DFT results

- NaNbS6 (Cc), neutral He interstitial, 32-atom cell: DFT (PBEsol) calculated largest spacing between adjacent energy levels near the Fermi level 1.660 eV, calculated energy gap between occupied and unoccupied states 1.660 eV
- Bi3InTe6 (Cmc21), neutral Bi vacancy (site 1 of 2), 40-atom cell, from the pure elements: r2SCAN meta-GGA E$_{f}$ 1.34 eV
- CuHg$_{2}$BS$_{4}$ (#5): MS1 calculated bandgap energy 0.41 eV
- HfFeCo4 (F-43m), neutral H interstitial, 24-atom cell: PBEsol+DMFT highest long-lived on-site d-electron moment in the paramagnetic (PM) phase 2.588 μ_B, largest instantaneous d-electron local moment 2.787 μ_B
- FeRh$_{2}$Sn (#139), neutral point defect Fe$_{Sn}$, supercell of 32 atoms: r2SCAN meta-GGA density of states within about 0.4 eV of the Fermi energy 0.461 states/eV per atom, spin polarization P close to the Fermi level -40.47 %, total spin magnetic moment of the cell 37.35 μ_B, largest on-site spin moment 3.516 μ_B
- CoNi$_{2}$Zn(100) surface (#139), thickness t = 3.5 Å: SOGGA (remark: doubtful: it includes the strain energy of another functional's geometry) surface energy per unit area 2.31 J m⁻²
- Cd$_{6}$SnO$_{8}$ (#225), neutral point defect v$_{O}$ (6-fold site), 30-atom cell, chemical potentials of the pure elements: MS0 (remark: doubtful: it includes the strain energy of another functional's geometry) E$_{f}$ 3.07 eV
- NaLiZnTe$_{2}$ (#156): DFT (PBEsol) harmonic mean of the directional hole effective masses 0.363 m_e, polycrystalline shear modulus in the Voigt-Reuss-Hill approximation 14.54 GPa, VRH Young's modulus 37.10 GPa, C11 57.25 GPa, C12 21.95 GPa
- HfSn$_{3}$S$_{5}$Se$_{3}$ (#6), two-dimensional crystal, 2 layers thick: PET-MAD-S 1.6+D3(BJ) (machine-learned potential) cleavage energy E$_{cl}$ 0.32 J m⁻²
- Cd$_{4}$ZnS$_{4}$Se (#160): r2SCAN meta-GGA calculated bandgap energy 1.55 eV
- WCr$_{3}$, (110) thin film, thickness ≈ 8 Å: HSE12 calculated bandgap energy 0.00 eV
- Ca$_{2}$Cu$_{3}$ZnGa$_{4}$ (#115), neutral point defect Ga$_{Cu}$ (5-fold site), supercell of 30 atoms: r²SCAN+D3(BJ)-ATM+SOC density of states within about 0.4 eV of the Fermi energy 0.369 states/eV per atom
- CaRh$_{3}$Sn$_{2}$ (#183), point defect La$_{Ca}$, site fraction 1/6: DFT (PBEsol) energy of substitution -1.07 eV
- Pd$_{2}$CuIn(11$\bar{2}$0) surface (#156), thickness t = 5.8 Å: DFT (PBEsol) surface energy per unit area 1.08 J m⁻²
- Ca$_{5}$Hg$_{3}$ (#69), point defect In$_{Hg}$ (9-fold site), site fraction 1/12: r²SCAN+SOC (remark: doubtful: it includes the strain energy of another functional's geometry) energy of substitution 0.39 eV
- NbPtPd4 (Cmmm), neutral Pt-on-Nb antisite, 36-atom cell, from the pure elements: DFT (PBEsol) E$_{f}$ 1.71 eV